DFT results

- tetragonal Nb4TaMo3 (P4/mmm): r²SCAN+SOC D(E) averaged from about 0.2 eV below to about 0.2 eV above EF 0.832 states/eV per atom
- cubic Pd3PtSi8 (Pm-3m): SevenNet-0 (machine-learned potential) longitudinal sound velocity vl (polycrystalline) 4.874 km/s, aggregate shear-wave velocity VS 1.774 km/s, Debye temperature from elastic constants 235.5 K